DFT results

| crystal | space group | theory | lattice strain on going from bulk to free-standing monolayer [%] | interlayer d-spacing of the bulk [Å] | shortest distance between atoms in adjacent layers [Å] |
|---|---|---|---|---|---|
| Sb$_3$Se$_4$ | R$\bar{3}$m | r2SCAN+rVV10 | -0.3 | 12.40 | 3.59 |
| Sb2Te2Se | R3m | r2SCAN+rVV10 | -0.6 | 10.06 | 3.73 |
| Sb$_2$TeS$_2$ | R3m | r2SCAN+rVV10 | -0.3 | 9.57 | 3.74 |
| AlNiTe | R3m | r2SCAN+rVV10 | -0.2 | 8.36 | 3.96 |
| Ga$_2$MgS$_4$ | R$\bar{3}$m | r2SCAN+rVV10 | 0.0 | 12.22 | 3.82 |
| NbTiSe | P4/nmm | r2SCAN+rVV10 | -0.2 | 9.87 | 3.72 |
| Ti2AsTe2 | R-3m | r2SCAN+rVV10 | -0.2 | 9.64 | 3.94 |
| C | R$\bar{3}$m | r2SCAN+rVV10 | 0.0 | 3.44 | 3.34 |
| BiAuCu | P$\bar{3}$m1 | r2SCAN+rVV10 | 2.2 | 8.54 | 3.48 |
| ZnLaAsSe | R$\bar{3}$m | r2SCAN+rVV10 | -0.3 | 13.16 | 3.91 |
| AsP | P$\bar{3}$m1 | r2SCAN+rVV10 | -0.4 | 4.60 | 3.78 |
| Ta$_3$SiTe$_6$ | Pnma | r2SCAN+rVV10 | 0.0 | 7.11 | 3.95 |
| TiTaSe4 | P2/m | r2SCAN+rVV10 | 0.0 | 6.19 | 3.65 |
| Sr2CoRhSi2 | P-4m2 | r2SCAN+rVV10 | 0.0 | 8.91 | 4.48 |
| Bi$_2$Ni | P$\bar{3}$m1 | r2SCAN+rVV10 | 1.0 | 5.38 | 3.62 |
| CuRhSr$_2$ | R3m | r2SCAN+rVV10 | 1.5 | 7.84 | 4.61 |